r²SCAN gives the point defect Sb<sub>Si</sub> in MoSi<sub>2</sub> [I4/mmm] (rich limits from the elemental reference phases or the onset of spontaneous vacancy formation, neglecting secondary compound phases) (remark: not checked against measurements; may not be converged with the cell's size) a solution energy (Mo-rich, Sb from bulk Sb) of 1.58 eV and a solution energy (Si-rich, Sb from bulk Sb) of 2.29 eV. optB86b-vdW on r2SCAN geometries gives the point defect Si<sub>N</sub> in V<sub>2</sub>N [P-31m] (lowest-energy inequivalent site) (remark: not checked against measurements) a solution energy (against bulk Si and N2) of 5.65 eV. PBEsol on r2SCAN geometries gives the point defect Ge<sub>B</sub> in ZrB<sub>2</sub> [P6/mmm] (remark: not checked against measurements; may not be converged with the cell's size) a solution energy (against bulk Ge and bulk B) of 3.10 eV. PBEsol on rescaled r2SCAN geometries gives Cl bound to the Co vacancy in CoSi [P2<sub>1</sub>3] (Cl neighboring 5 Si and 2 Co, vacancy creation included, reference states: Cl<sub>2</sub>(g) for added Cl, elemental cobalt for removed Co) (remark: not checked against measurements) a solution energy (without zero-point energy) of 6.08 eV and a solution energy (with zero-point energy from r2SCAN) of 6.11 eV.